First-principles data

anti-Ruddlesden-Popper Ca4Sb2O, +1.6% (001) biaxial strain, out-of-plane dimension fixed | GGA-PBEsol | calculated smallest direct gap 1.141 eV